{"formula": "lanthanum digermanide", "sg": "I41/amd", "case": "fixed LaSi2 cell", "xc": "DFT-r2SCAN", "near-Fermi-level density of states (DOS, window half-width ≈ 0.2 eV) [states/eV per atom]": 0.416}
{"formula": "Li3H3I2ClBr3", "sg": "Cm", "case": "ε_biax = +0.5% in the (001) plane", "xc": "DFT-PBEsol", "ε_s": 6.2}
{"formula": "tetraarsenic triselenide", "sg": "R-3m", "xc": "rVV10", "ΔE_f [eV/atom]": -0.07}
{"formula": "AgZn2GaS4", "sg": "I-42m", "xc": "mTASK", "orientationally averaged effective hole mass (harmonic average) [m₀]": 0.921}